Calculated properties

H at a Σ = 19 (116)[1-10] symmetric tilt GB in body-centred cubic Mo, A = 0.61 nm² per solute
functional: DFT (r2SCAN)
remark: only its sign was checked against measurements
Rice-Wang change in the work of separation per solute atom (negative if embrittling) (solute left where the cleavage finds it): -0.29 eV
change in the work of separation per area (solute left where the cleavage finds it): -0.08 J/m²

Cl at the Σ3 (111)[1-10] symmetric tilt grain boundary in fcc Cu, one solute atom per 0.66 nm²
functional: DFT (r2SCAN)
remark: only its sign was checked against measurements
Rice-Wang change in the work of separation per solute atom (negative if embrittling) (solute left where the cleavage finds it): -3.14 eV
change in the work of separation per area (solute left where the cleavage finds it): -0.76 J/m²